First-principles data

When N on C's site next to a vacancy of Si in 4H-SiC [P63mc] (on the hexagonal site of C and the quasi-cubic site of Si, net spin 2 μB at charge -1 and 1 μB at charge -2) is calculated with DFT-r2SCAN (remark: such values missed their lab check), the Franck–Condon relaxation energy in charge state -1 after a vertical transition from charge state -2 is 0.29 eV, the Huang–Rhys factor S for relaxation in charge state -1 from the geometry of charge state -2 is 3.9, the energy of the effective phonon mode at charge -1, 1D configuration coordinate for the -1/-2 transition is 63 meV, the Franck–Condon relaxation energy in charge state -2 after a vertical transition from charge state -1 is 0.27 eV, the Huang–Rhys factor S for relaxation in charge state -2 from the geometry of charge state -1 is 3.5 and the energy of the effective phonon mode at charge -2, 1D configuration coordinate for the -1/-2 transition is 65 meV.